Relaxed structures from a DFT study of V on Si's site at the Si core of the 30° Shockley partial in SiC (F-43m)

They can include metastable forms and reference structures, such as a clean host or a free molecule. Learned potentials proposed many of the starting structures, and made any amorphous part.

The defect in the dipole's cell (C288Si287V, net moment 1 μB), relaxed in r2SCAN:
576
Lattice="16.4965 -15.1155 0.7512 15.6266 15.1155 -0.6638 0 0 12.3218" pbc="T T T"
C 9.608 7.229 -0.278
Si 20.34 5.347 -0.164
C 20.321 7.225 -0.17
Si 11.406 7.85 -0.191
Si 22.091 7.86 -0.224
C 11.427 9.744 -0.171
C 16.853 2.197 -0.056
Si 13.272 2.825 -0.093
Si 18.617 2.83 -0.08
C 13.223 4.71 -0.144
C 18.572 4.714 -0.123
Si 15.004 5.337 -0.122
C 14.987 7.224 -0.132
Si 16.767 7.85 -0.127
C 16.772 9.737 -0.101
Si 13.222 10.372 -0.106
Si 18.549 10.362 -0.12
C 18.571 12.247 -0.068
Si 11.667 0.3 0.04
C 13.277 12.264 -0.031
Si 15.074 12.898 -0.015
C 9.974 -0.362 0.115
Si 9.988 -2.252 0.23
Si 20.624 -2.19 0.167
C 24.222 -2.79 0.264
Si 8.252 -4.815 0.369
Si 24.294 -4.691 0.366
C 8.273 -2.994 0.363
C 6.463 -5.391 0.456
Si 4.707 -2.234 0.551
V 26.109 -2.152 0.654
C 4.737 -0.337 0.661
Si 3.05 0.319 0.748
C 31.687 -0.32 0.85
Si 29.934 0.322 0.907
C 3.238 2.211 0.916
C 26.338 -0.211 1.018
Si 5.059 2.821 0.976
Si 26.527 2.895 1.147
C 5.098 4.714 1.058
C 26.545 4.768 1.176
Si 6.904 5.321 1.187
Si 8.708 7.877 1.233
C 7.369 -0.501 1.261
C 8.785 2.146 1.317
C 24.751 2.355 1.266
C 10.525 4.702 1.326
Si 22.994 5.389 1.291
C 22.983 7.256 1.299
Si 10.565 2.81 1.383
Si 21.272 2.846 1.403
C 15.903 4.711 1.426
C 21.236 4.729 1.367
Si 12.314 5.334 1.38
Si 17.677 5.339 1.417
C 12.305 7.224 1.363
C 17.658 7.223 1.409
Si 14.093 7.852 1.405
Si 19.433 7.85 1.381
C 14.108 9.743 1.434
C 19.431 9.731 1.402
C 23.09 -0.307 1.489
Si 19.599 0.32 1.548
C 14.18 2.195 1.471
C 19.516 2.205 1.465
Si 15.951 2.825 1.472
Si 15.894 10.37 1.45
C 15.939 12.261 1.514
Si 17.724 12.895 1.5
C 12.524 -0.325 1.618
C 17.844 -0.318 1.581
Si 9.001 0.27 1.571
Si 14.279 0.31 1.581
Si 24.726 0.54 1.626
C 14.403 -12.898 1.7
Si 16.187 -12.27 1.677
C 16.232 -10.38 1.734
Si 18.018 -9.754 1.744
Si 16.218 -4.719 1.737
C 16.17 -2.833 1.686
Si 12.608 -2.209 1.706
Si 17.939 -2.203 1.68
Si 12.691 -9.734 1.785
C 12.69 -7.854 1.8
C 18.03 -7.864 1.765
Si 14.464 -7.23 1.767
Si 19.818 -7.239 1.798
C 14.444 -5.346 1.753
C 19.807 -5.347 1.777
Si 10.886 -4.734 1.818
Si 21.593 -4.714 1.821
C 10.854 -2.852 1.782
C 21.547 -2.824 1.755
Si 7.359 -2.303 1.843
Si 23.326 -2.159 1.76
C 23.415 -7.884 1.914
Si 9.135 -7.246 1.9
C 9.124 -5.378 1.912
C 25.218 -5.319 1.949
Si 5.576 -4.763 2.011
C 5.59 -2.892 2.04
Si 27.027 -4.716 2.099
Si 5.799 0.275 2.117
C 27.126 -2.819 2.235
Si 28.913 -2.205 2.279
C 2.193 -0.325 2.281
Si 0.447 0.317 2.333
C 29.041 -0.31 2.431
Si 27.314 0.358 2.539
C 5.989 2.155 2.506
C 27.388 2.248 2.667
Si 25.661 5.388 2.738
Si 7.817 2.746 2.78
Si 23.89 2.953 2.834
C 7.813 4.666 2.764
C 23.876 4.804 2.821
Si 9.607 5.323 2.837
C 9.608 7.233 2.802
C 22.164 2.225 2.944
C 13.22 4.707 2.937
Si 20.343 5.35 2.915
C 14.988 7.224 2.948
C 20.324 7.23 2.91
Si 11.404 7.858 2.887
Si 22.094 7.868 2.855
C 11.422 9.757 2.908
Si 22.223 0.333 3.042
C 11.482 2.184 2.965
C 16.856 2.198 3.023
Si 13.266 2.819 2.989
Si 18.619 2.832 2.999
C 18.574 4.716 2.956
Si 15.003 5.336 2.958
Si 16.77 7.852 2.954
C 16.779 9.741 2.979
Si 13.221 10.376 2.976
Si 18.56 10.367 2.96
C 18.603 12.259 3.012
C 15.19 -0.32 3.126
C 20.485 -0.309 3.116
Si 11.584 0.303 3.133
Si 16.944 0.312 3.107
C 13.281 12.268 3.06
Si 15.07 12.899 3.074
C 17.062 -12.902 3.206
Si 18.858 -12.274 3.216
C 13.509 -2.839 3.245
C 18.851 -2.831 3.245
Si 15.27 -2.205 3.214
C 9.79 -0.342 3.216
Si 13.536 -12.255 3.263
C 13.571 -10.368 3.309
C 18.906 -10.382 3.285
Si 20.703 -9.761 3.338
Si 15.349 -9.745 3.285
C 15.355 -7.858 3.304
Si 17.135 -7.233 3.302
C 11.785 -5.356 3.343
C 17.119 -5.345 3.286
Si 13.551 -4.722 3.294
Si 18.9 -4.718 3.3
Si 9.943 -2.218 3.315
Si 20.625 -2.194 3.258
C 10.031 -7.863 3.414
C 20.722 -7.863 3.352
Si 11.802 -7.233 3.353
Si 22.517 -7.236 3.426
C 22.523 -5.326 3.39
C 24.34 -2.741 3.39
C 6.455 -5.373 3.537
Si 8.217 -4.735 3.456
Si 24.32 -4.671 3.455
C 8.179 -2.817 3.454
Si 4.769 -2.242 3.627
Si 26.194 -2.172 3.737
C 4.949 -0.348 3.717
Si 3.149 0.304 3.811
C 31.663 -0.32 3.938
Si 29.916 0.324 3.999
Si 24.773 0.534 3.977
C 3.262 2.199 3.99
Si 5.074 2.811 4.049
C 26.423 -0.305 4.064
C 5.105 4.71 4.13
Si 26.54 2.913 4.236
C 26.55 4.779 4.26
Si 6.907 5.32 4.264
Si 8.708 7.877 4.315
C 8.751 2.128 4.416
C 24.782 2.35 4.353
C 10.517 4.694 4.408
C 21.233 4.73 4.448
Si 22.992 5.393 4.379
C 12.303 7.224 4.441
C 22.981 7.259 4.379
C 14.182 2.194 4.548
C 19.511 2.206 4.545
Si 10.552 2.797 4.47
Si 21.267 2.848 4.487
C 15.904 4.71 4.506
Si 12.311 5.33 4.459
Si 17.678 5.339 4.497
C 17.658 7.222 4.489
Si 19.432 7.849 4.462
Si 14.093 7.85 4.484
C 14.108 9.741 4.512
C 19.429 9.728 4.486
Si 15.895 10.369 4.529
C 23.194 -0.271 4.599
Si 14.282 0.309 4.642
Si 19.588 0.321 4.638
Si 15.952 2.825 4.551
C 15.944 12.26 4.591
Si 17.728 12.896 4.574
C 12.531 -0.327 4.666
C 17.836 -0.317 4.665
C 14.4 -12.896 4.784
Si 16.184 -12.267 4.759
C 16.231 -10.377 4.816
Si 18.017 -9.749 4.825
C 18.032 -7.859 4.845
Si 14.465 -7.228 4.85
C 14.445 -5.345 4.836
Si 16.218 -4.718 4.819
C 10.855 -2.857 4.837
C 16.169 -2.833 4.769
C 21.575 -2.808 4.834
Si 12.608 -2.212 4.773
Si 17.937 -2.202 4.762
Si 8.928 0.262 4.823
Si 12.694 -9.729 4.867
C 12.692 -7.851 4.884
Si 19.821 -7.233 4.879
C 19.815 -5.34 4.857
Si 10.887 -4.737 4.885
Si 21.604 -4.703 4.902
Si 23.365 -2.138 4.86
C 23.416 -7.884 4.993
Si 9.135 -7.248 4.962
C 9.125 -5.382 4.958
C 25.219 -5.325 5.036
Si 5.573 -4.768 5.104
Si 7.337 -2.296 5.105
Si 27.025 -4.722 5.193
C 5.578 -2.901 5.153
C 27.065 -2.829 5.29
C 2.206 -0.323 5.326
Si 28.884 -2.207 5.358
Si 0.454 0.317 5.39
Si 5.721 0.291 5.37
C 29.01 -0.311 5.528
Si 27.255 0.342 5.62
C 5.957 2.179 5.605
C 7.341 -0.489 5.684
C 27.38 2.235 5.744
C 7.807 4.673 5.846
Si 25.655 5.392 5.819
Si 7.797 2.76 5.871
Si 23.895 2.911 5.903
C 23.879 4.782 5.897
Si 9.605 5.323 5.919
C 9.608 7.23 5.883
Si 22.091 7.861 5.937
C 11.499 2.186 6.043
C 22.16 2.228 6.019
C 13.223 4.709 6.015
C 18.572 4.714 6.037
Si 15.004 5.337 6.038
Si 20.34 5.347 5.996
C 14.987 7.223 6.028
C 20.321 7.226 5.991
Si 16.768 7.85 6.034
Si 11.405 7.853 5.968
C 11.425 9.748 5.988
Si 18.55 10.362 6.041
Si 22.256 0.345 6.105
C 16.852 2.197 6.104
Si 13.272 2.824 6.067
Si 18.616 2.831 6.08
C 16.773 9.736 6.06
Si 13.221 10.371 6.055
C 18.573 12.247 6.095
C 13.271 12.262 6.131
Si 15.071 12.898 6.149
C 15.173 -0.319 6.208
C 20.501 -0.303 6.18
Si 11.667 0.3 6.201
Si 16.933 0.312 6.189
C 17.066 -12.903 6.281
Si 13.53 -12.263 6.345
Si 18.862 -12.275 6.291
C 13.498 -2.835 6.326
C 18.855 -2.829 6.321
Si 15.262 -2.204 6.294
Si 20.631 -2.187 6.331
C 9.974 -0.362 6.276
C 13.568 -10.373 6.391
C 18.908 -10.383 6.36
Si 20.704 -9.766 6.415
Si 15.347 -9.747 6.366
C 15.355 -7.86 6.384
C 20.722 -7.868 6.432
Si 11.797 -7.229 6.434
Si 17.136 -7.233 6.382
C 11.775 -5.349 6.425
C 17.121 -5.345 6.366
Si 13.545 -4.719 6.375
Si 18.902 -4.717 6.38
Si 9.988 -2.252 6.391
C 10.022 -7.85 6.496
Si 22.516 -7.24 6.507
C 22.519 -5.332 6.472
Si 8.252 -4.815 6.53
Si 24.314 -4.68 6.54
C 8.273 -2.994 6.523
C 24.321 -2.758 6.483
C 6.463 -5.391 6.617
Si 4.708 -2.234 6.712
Si 26.149 -2.173 6.815
C 4.737 -0.337 6.822
Si 3.05 0.319 6.909
C 31.686 -0.321 7.011
C 26.306 -0.285 7.128
Si 29.931 0.318 7.067
C 3.238 2.211 7.078
Si 5.059 2.821 7.137
C 5.098 4.714 7.219
Si 26.523 2.896 7.308
C 26.544 4.767 7.337
Si 6.904 5.319 7.348
C 7.369 -0.502 7.422
C 24.752 2.348 7.425
Si 8.708 7.872 7.396
C 8.785 2.145 7.477
Si 10.565 2.809 7.543
C 10.525 4.7 7.486
C 21.234 4.729 7.528
Si 12.314 5.331 7.538
Si 22.993 5.389 7.453
C 12.306 7.22 7.52
C 22.982 7.257 7.461
Si 19.432 7.85 7.543
C 14.18 2.195 7.632
C 19.514 2.206 7.625
Si 15.951 2.825 7.633
Si 21.27 2.847 7.564
C 15.903 4.71 7.587
Si 17.677 5.339 7.578
C 17.658 7.223 7.57
Si 14.093 7.85 7.565
C 14.107 9.74 7.593
C 19.431 9.731 7.563
Si 15.893 10.368 7.611
C 17.841 -0.318 7.74
C 23.087 -0.308 7.652
Si 9.001 0.269 7.732
Si 14.278 0.31 7.742
Si 19.596 0.321 7.708
C 15.936 12.259 7.675
Si 17.723 12.894 7.662
Si 16.187 -12.271 7.838
C 16.168 -2.834 7.845
Si 17.936 -2.203 7.838
C 12.524 -0.325 7.779
Si 24.728 0.529 7.759
C 14.403 -12.901 7.862
C 16.231 -10.381 7.895
Si 18.017 -9.754 7.905
Si 12.69 -9.736 7.946
C 18.03 -7.864 7.926
Si 14.463 -7.231 7.928
C 14.444 -5.347 7.914
C 19.808 -5.347 7.938
Si 16.217 -4.719 7.897
C 10.854 -2.852 7.943
C 21.551 -2.822 7.914
Si 12.607 -2.209 7.866
Si 23.33 -2.159 7.934
C 12.689 -7.855 7.961
Si 19.818 -7.238 7.959
Si 10.886 -4.733 7.979
Si 21.595 -4.712 7.983
Si 7.359 -2.303 8.004
C 23.414 -7.886 8.076
Si 9.134 -7.246 8.062
C 9.123 -5.378 8.073
C 25.219 -5.332 8.117
Si 5.576 -4.763 8.173
C 5.591 -2.892 8.201
Si 27.026 -4.731 8.268
C 27.064 -2.837 8.346
Si 5.799 0.274 8.278
Si 28.883 -2.218 8.43
C 2.192 -0.326 8.442
Si 0.444 0.315 8.493
C 29.03 -0.323 8.586
Si 27.296 0.321 8.68
C 5.989 2.153 8.667
C 27.378 2.223 8.817
Si 7.816 2.744 8.941
C 7.812 4.662 8.925
Si 25.66 5.386 8.899
Si 23.889 2.947 8.992
C 23.876 4.8 8.982
Si 9.606 5.318 8.998
C 9.607 7.223 8.963
Si 11.405 7.844 9.045
Si 22.094 7.868 9.017
C 11.482 2.184 9.126
C 22.161 2.225 9.103
C 13.219 4.706 9.097
C 18.574 4.715 9.117
Si 15.002 5.335 9.119
Si 20.342 5.35 9.076
C 14.987 7.223 9.109
C 20.323 7.23 9.072
Si 16.769 7.851 9.114
C 11.424 9.733 9.062
C 16.778 9.74 9.14
Si 13.216 10.367 9.136
Si 18.559 10.367 9.121
Si 22.217 0.333 9.2
C 16.855 2.198 9.184
Si 13.265 2.819 9.15
Si 18.618 2.831 9.16
C 13.262 12.261 9.212
C 18.603 12.258 9.172
Si 15.06 12.897 9.23
C 15.19 -0.32 9.287
C 20.48 -0.31 9.274
Si 11.584 0.302 9.294
Si 16.943 0.312 9.268
C 17.061 -12.904 9.367
Si 13.529 -12.266 9.421
Si 18.857 -12.275 9.377
C 18.905 -10.384 9.446
Si 15.345 -9.749 9.445
C 17.116 -5.348 9.446
C 13.509 -2.84 9.405
C 18.842 -2.833 9.4
Si 15.269 -2.206 9.374
Si 20.613 -2.196 9.411
C 9.79 -0.343 9.377
C 13.566 -10.376 9.47
Si 20.701 -9.764 9.499
C 15.352 -7.861 9.464
C 20.719 -7.866 9.514
Si 11.801 -7.234 9.514
Si 17.133 -7.235 9.462
C 11.784 -5.357 9.504
Si 13.55 -4.723 9.455
Si 18.895 -4.72 9.459
Si 9.943 -2.219 9.476
C 10.03 -7.865 9.575
Si 22.514 -7.241 9.588
C 22.517 -5.331 9.552
Si 8.217 -4.735 9.617
Si 24.313 -4.68 9.617
C 8.18 -2.817 9.616
C 24.321 -2.752 9.554
C 6.455 -5.373 9.698
Si 4.769 -2.243 9.787
Si 26.171 -2.193 9.889
C 4.949 -0.349 9.878
Si 3.148 0.303 9.971
C 31.657 -0.323 10.097
Si 24.77 0.522 10.124
C 26.416 -0.324 10.23
Si 29.909 0.317 10.156
C 3.261 2.198 10.151
Si 5.073 2.809 10.21
C 5.103 4.707 10.291
Si 26.536 2.901 10.391
C 26.549 4.771 10.418
Si 6.904 5.316 10.424
C 24.779 2.338 10.51
Si 22.992 5.391 10.539
C 22.981 7.258 10.54
Si 8.704 7.867 10.474
C 8.75 2.127 10.577
Si 10.551 2.795 10.631
Si 21.267 2.847 10.647
C 10.517 4.692 10.57
C 21.233 4.73 10.609
Si 12.311 5.327 10.621
C 12.303 7.219 10.603
Si 14.092 7.849 10.646
Si 19.431 7.849 10.624
C 19.428 9.728 10.647
C 14.182 2.195 10.71
C 19.511 2.205 10.706
Si 15.952 2.825 10.712
C 15.904 4.71 10.667
Si 17.677 5.339 10.658
C 17.657 7.222 10.65
C 14.107 9.739 10.673
Si 15.894 10.368 10.689
C 15.939 12.259 10.748
Si 17.725 12.896 10.732
C 12.531 -0.328 10.827
C 17.835 -0.318 10.826
C 23.185 -0.276 10.751
Si 14.282 0.309 10.804
Si 19.587 0.32 10.799
C 14.395 -12.902 10.942
Si 16.18 -12.271 10.919
C 16.167 -2.834 10.929
Si 12.608 -2.212 10.934
Si 17.934 -2.203 10.922
C 16.228 -10.38 10.976
Si 18.014 -9.752 10.986
Si 12.692 -9.734 11.027
C 12.69 -7.854 11.044
C 18.028 -7.862 11.006
Si 14.464 -7.23 11.01
Si 19.816 -7.238 11.04
C 14.443 -5.347 10.997
C 19.806 -5.345 11.017
Si 10.887 -4.737 11.046
Si 16.216 -4.72 10.98
C 10.855 -2.857 10.998
C 21.542 -2.813 10.98
Si 23.322 -2.15 11.002
Si 8.928 0.262 10.984
Si 9.135 -7.249 11.123
C 9.124 -5.383 11.119
Si 21.592 -4.708 11.06
C 23.413 -7.891 11.154
C 25.213 -5.341 11.194
Si 5.573 -4.768 11.265
Si 27.025 -4.755 11.346
C 5.577 -2.901 11.314
Si 7.337 -2.296 11.266
C 27.079 -2.883 11.399
Si 28.878 -2.212 11.522
C 2.204 -0.323 11.486
Si 0.452 0.316 11.549
Si 5.721 0.291 11.531
C 29.011 -0.317 11.689
C 7.34 -0.489 11.845
Si 27.261 0.332 11.785
C 5.956 2.178 11.766
C 27.38 2.233 11.9
Si 7.797 2.76 12.032
C 7.807 4.673 12.007
Si 25.656 5.388 11.979
Si 23.895 2.907 12.061
C 23.88 4.779 12.056
Si 9.604 5.322 12.08
C 11.499 2.186 12.205
C 22.16 2.226 12.179
C 20.502 -0.304 12.341
Si 22.257 0.344 12.262
C 17.063 -12.904 12.441
C 15.173 -0.32 12.37
Si 16.934 0.311 12.35
Si 13.529 -12.264 12.504
Si 18.86 -12.276 12.451
C 18.905 -10.386 12.52
Si 15.346 -9.748 12.527
C 15.354 -7.861 12.545
Si 17.134 -7.234 12.543
C 17.118 -5.347 12.527
Si 13.545 -4.72 12.536
Si 18.898 -4.719 12.541
C 13.499 -2.835 12.487
C 18.85 -2.831 12.483
Si 15.263 -2.205 12.456
C 13.567 -10.374 12.551
Si 20.701 -9.77 12.575
C 20.716 -7.874 12.592
Si 11.797 -7.23 12.595
C 11.775 -5.35 12.585
C 22.504 -5.348 12.63
C 10.022 -7.852 12.656
Si 22.509 -7.249 12.666
